First-principles data

- CaAgBiF6 (space group P42nm), electron transport: r2SCAN+SOC (remark: The electrons are so heavy that they may hop rather than move in bands, which the calculation assumes) peak thermoelectric power factor per relaxation time at 300 K 10 ×10¹⁰ W/(m K² s), peak thermoelectric power factor per relaxation time at 600 K 13 ×10¹⁰ W/(m K² s), peak thermoelectric power factor per relaxation time at 900 K 11 ×10¹⁰ W/(m K² s)
- BaNb2O6 (space group Pmma), electron transport: HSE06+SOC peak thermoelectric power factor per relaxation time at 300 K 12 ×10¹⁰ W/(m K² s), peak thermoelectric power factor per relaxation time at 600 K 24 ×10¹⁰ W/(m K² s), peak thermoelectric power factor per relaxation time at 900 K 37 ×10¹⁰ W/(m K² s)
- naldrettite (Pd2Sb), electron transport: HSE06+SOC peak thermoelectric power factor per relaxation time at 300 K 0.33 ×10¹⁰ W/(m K² s), peak thermoelectric power factor per relaxation time at 600 K 0.074 ×10¹⁰ W/(m K² s)
- GaAl3N4 (space group Pm), holes: r2SCAN+SOC peak thermoelectric power factor per relaxation time at 300 K 15 ×10¹⁰ W/(m K² s), peak thermoelectric power factor per relaxation time at 600 K 42 ×10¹⁰ W/(m K² s), peak thermoelectric power factor per relaxation time at 900 K 65 ×10¹⁰ W/(m K² s)